DFT results

According to r2SCAN-D4//ωB97X-D3(BJ), the gas-phase dissociation SeH(OiPr) → Se(OiPr) + H (remark: not checked against measurements) has a bond dissociation energy at 0 K of 2.85 eV.
According to ωB97M-V//ωB97X-D3(BJ), the gas-phase dissociation MgCl(NHtBu) → Mg(NHtBu) + Cl (remark: not checked against measurements) has a bond dissociation energy at 0 K of 4.98 eV.
According to B2GP-PLYP-D3(BJ)//ωB97X-D3(BJ), the reaction CF3CH2CH3(g) → CF3CH2(g) + CH3(g) (parent molecule: 1,1,1-trifluoropropane) (remark: not checked against measurements) has a bond dissociation energy at 0 K of 3.88 eV.
At the PBE0-D3(BJ)//ωB97X-D3(BJ) level, the gas-phase dissociation Zr(OtBu) → Zr + OtBu (remark: not checked against measurements; an atom's spin-orbit lowering may be too small) shows a bond dissociation energy at 0 K of 4.86 eV.
At the PBE0-D3(BJ)//ωB97X-D3(BJ) level, the reaction Rh(CO)(PF3)(g) → Rh(CO)(g) + PF3(g) (remark: not checked against measurements) shows a bond dissociation energy at 0 K of 1.62 eV.
At the ωB97M-V//ωB97X-D3(BJ) level, the gas-phase dissociation AlHMe → AlMe + H (remark: not checked against measurements) shows a bond dissociation energy at 0 K of 1.83 eV.
According to r2SCAN-D4//ωB97X-D3(BJ), the gas-phase dissociation SnH2Et → SnH2 + C2H5 (remark: not checked against measurements) has a bond dissociation energy at 0 K of 1.50 eV.
At the ωB97M-V//ωB97X-D3(BJ) level, the reaction SnO(OH)(g) → SnO(g) + OH(g) (remark: not checked against measurements) shows a bond dissociation energy at 0 K of 2.01 eV.
At the CCSD(T)//ωB97X-D3(BJ) level, the gas-phase dissociation CpH → Cp + H (parent molecule: cyclopentadiene) (remark: not checked against measurements) shows a bond dissociation energy at 0 K of 3.48 eV.
According to B2GP-PLYP-D3(BJ)//ωB97X-D3(BJ), the removal of one chlorine atom from an isolated BCl2(OH) molecule to leave BCl(OH) (remark: not checked against measurements) has a bond dissociation energy at 0 K of 5.06 eV.
According to ωB97M-V//ωB97X-D3(BJ), the removal of one bromine atom from an isolated CH2Br2 molecule to leave CH2Br (remark: not checked against measurements) has a bond dissociation energy at 0 K of 2.69 eV.
At the PBE0-D3(BJ)//ωB97X-D3(BJ) level, the removal of one hydrogen atom from an isolated WO2H2 molecule to leave WO2H (remark: not checked against measurements) shows a bond dissociation energy at 0 K of 3.34 eV.
At the r2SCAN-D4//ωB97X-D3(BJ) level, the gas-phase dissociation NiHBr → NiBr + H (remark: not checked against measurements) shows a bond dissociation energy at 0 K of 2.65 eV.
At the CCSD(T)//ωB97X-D3(BJ) level, the removal of one fluorine atom from an isolated MoF2Cl2 molecule to leave MoFCl2 (remark: not checked against measurements) shows a bond dissociation energy at 0 K of 4.55 eV.
According to CCSD(T)//ωB97X-D3(BJ), the gas-phase dissociation 1,3-C4H6 → CH2CHCHCH + H (parent molecule: 1,3-butadiene) (remark: not checked against measurements) has a bond dissociation energy at 0 K of 4.76 eV.
According to r2SCAN-D4//ωB97X-D3(BJ), the gas-phase dissociation SiMe(SiH3) → SiMe + SiH3 (remark: not checked against measurements) has a bond dissociation energy at 0 K of 2.40 eV.